glassy Ta₀.₈Bi₀.₂O₂.₃ was studied in r²SCAN with HSE06's shift (remark: a learned potential made the glass), where its calculated Tauc gap equals 4.27 eV and its refractive index at 633 nm equals 2.171.

Within r²SCAN with HSE06's shift, glassy AlSiOxNy (Al:Si = 55:45, O:N = 70:30) (remark: a learned potential made the glass) is found to have a calculated Tauc gap of 5.38 eV and a refractive index at 633 nm of 1.746.

glassy Zr₀.₅Nb₀.₄Bi₀.₁O₂.₁₅ was studied in r²SCAN with HSE06's shift (remark: a learned potential made the glass), where its calculated Tauc gap equals 4.24 eV and its refractive index at 633 nm equals 2.230.

glassy SiBOxNy (Si:B = 94:6, O:N = 6:94) was studied in r²SCAN with HSE06's shift (remark: a learned potential made the glass), where its calculated Tauc gap equals 4.36 eV and its refractive index at 633 nm equals 2.005.

amorphous La91Hf9 oxynitride with 5% N was studied in r²SCAN with HSE06's shift (remark: a learned potential made the glass), where its calculated Tauc gap equals 3.81 eV and its refractive index at 633 nm equals 2.117.

amorphous Si43La24Nb19Bi14 oxide was studied in r²SCAN with HSE06's shift (remark: a learned potential made the glass), where its calculated Tauc gap equals 4.54 eV and its refractive index at 633 nm equals 1.900.

amorphous Ge40Te33Se27 was studied in r²SCAN with HSE06's shift (remark: a learned potential made the glass; this method failed a lab check: Tauc gap, between like materials), where its calculated Tauc gap equals 0.718 eV.

Within r²SCAN with HSE06's shift, glassy SiZrOxNy (Si:Zr = 95:5, O:N = 5:95) (remark: a learned potential made the glass) is found to have a calculated Tauc gap of 3.65 eV and a refractive index at 633 nm of 2.062.

glassy SiBOxNy (Si:B = 66:34, O:N = 57:43) was studied in r²SCAN with HSE06's shift (remark: a learned potential made the glass), where its calculated Tauc gap equals 5.24 eV and its refractive index at 633 nm equals 1.710.

glassy HfScOxNy (Hf:Sc = 65:35, O:N = 50:50) was studied in r²SCAN with HSE06's shift (remark: a learned potential made the glass), where its calculated Tauc gap equals 3.25 eV and its refractive index at 633 nm equals 2.474.

amorphous Si22In20Se58 was studied in r²SCAN with HSE06's shift (remark: a learned potential made the glass; this method failed a lab check: Tauc gap, between like materials), where its calculated Tauc gap equals 1.55 eV.

Within r²SCAN with HSE06's shift, amorphous Sb50As17Se33 (remark: a learned potential made the glass; this method failed a lab check: Tauc gap, between like materials) is found to have a calculated Tauc gap of 0.579 eV.

glassy Ge₀.₄₆Te₀.₀₅S₀.₄₉ was studied in r²SCAN with HSE06's shift (remark: a learned potential made the glass; this method failed a lab check: Tauc gap, between like materials), where its calculated Tauc gap equals 1.11 eV.

glassy SiYAlOxNy (Si:Y:Al = 35:34:31, O:N = 50:50) was studied in r²SCAN with HSE06's shift (remark: a learned potential made the glass), where its calculated Tauc gap equals 4.28 eV and its refractive index at 633 nm equals 1.991.

Within r²SCAN with HSE06's shift, amorphous Hf55Ti45 oxide (remark: a learned potential made the glass) is found to have a calculated Tauc gap of 4.24 eV and a refractive index at 633 nm of 2.229.

Within r²SCAN with HSE06's shift, glassy Te₀.₅Si₀.₃S₀.₂ (remark: a learned potential made the glass; this method failed a lab check: Tauc gap, between like materials) is found to have a calculated Tauc gap of 1.22 eV.

glassy LaHfOxNy (La:Hf = 91:9, O:N = 90:10) was studied in r²SCAN with HSE06's shift (remark: a learned potential made the glass), where its calculated Tauc gap equals 3.27 eV and its refractive index at 633 nm equals 2.156.

Within r²SCAN with HSE06's shift, glassy Si₀.₅₄B₀.₃₅Mg₀.₁₁O₁.₇₁₅ (remark: a learned potential made the glass) is found to have a calculated Tauc gap of 7.50 eV and a refractive index at 633 nm of 1.476.

glassy Ti₀.₅Hf₀.₂₅La₀.₂₅O₁.₈₇₅ was studied in r²SCAN with HSE06's shift (remark: a learned potential made the glass), where its calculated Tauc gap equals 4.47 eV and its refractive index at 633 nm equals 2.166.

glassy Ti₀.₉₂Bi₀.₀₈O₁.₉₆ was studied in r²SCAN with HSE06's shift (remark: a learned potential made the glass), where its calculated Tauc gap equals 3.94 eV and its refractive index at 633 nm equals 2.473.

Within r²SCAN with HSE06's shift, glassy Sn₀.₁₅Ge₀.₅Sb₀.₀₅Te₀.₃ (remark: a learned potential made the glass; this method failed a lab check: Tauc gap, between like materials) is found to have a calculated Tauc gap of 0.256 eV.

Within r²SCAN with HSE06's shift, glassy La₀.₅Pb₀.₁₉Hf₀.₁₇Bi₀.₁₄O₁.₄₉ (remark: a learned potential made the glass) is found to have a calculated Tauc gap of 3.42 eV and a refractive index at 633 nm of 2.212.

amorphous Sb29Ge26Te45 was studied in r²SCAN with HSE06's shift (remark: a learned potential made the glass; this method failed a lab check: Tauc gap, between like materials), where its calculated Tauc gap equals 0.371 eV.

Within r²SCAN with HSE06's shift, amorphous B51Si49 oxynitride with 30% N (remark: a learned potential made the glass) is found to have a calculated Tauc gap of 5.45 eV and a refractive index at 633 nm of 1.582.

glassy HfSiOxNy (Hf:Si = 85:15, O:N = 50:50) was studied in r²SCAN with HSE06's shift (remark: a learned potential made the glass), where its calculated Tauc gap equals 3.44 eV and its refractive index at 633 nm equals 2.394.

Within r²SCAN with HSE06's shift, glassy Si₀.₅₁Al₀.₂₇Ca₀.₂₂O₁.₆₄₅ (remark: a learned potential made the glass) is found to have a calculated Tauc gap of 6.57 eV and a refractive index at 633 nm of 1.599.

amorphous Zr51Pb49 oxide was studied in r²SCAN with HSE06's shift (remark: a learned potential made the glass), where its calculated Tauc gap equals 3.25 eV and its refractive index at 633 nm equals 2.282.

Within r²SCAN with HSE06's shift, amorphous Hf83Lu12La5 oxide (remark: a learned potential made the glass) is found to have a calculated Tauc gap of 5.51 eV and a refractive index at 633 nm of 2.076.

Within r²SCAN with HSE06's shift, glassy Ge₀.₁Sb₀.₅₇Se₀.₂₈S₀.₀₅ (remark: a learned potential made the glass; this method failed a lab check: Tauc gap, between like materials) is found to have a calculated Tauc gap of 0.351 eV.

Within r²SCAN with HSE06's shift, glassy Nb₀.₉₄Ti₀.₀₆O₂.₄₇ (remark: a learned potential made the glass) is found to have a calculated Tauc gap of 4.13 eV.

glassy Ge₀.₀₅Se₀.₉₅ was studied in r²SCAN with HSE06's shift (remark: a learned potential made the glass; this method failed a lab check: Tauc gap, between like materials), where its calculated Tauc gap equals 1.51 eV.

Within r²SCAN with HSE06's shift, glassy SiBOxNy (Si:B = 76:24, O:N = 24:76) (remark: a learned potential made the glass) is found to have a calculated Tauc gap of 4.63 eV and a refractive index at 633 nm of 1.923.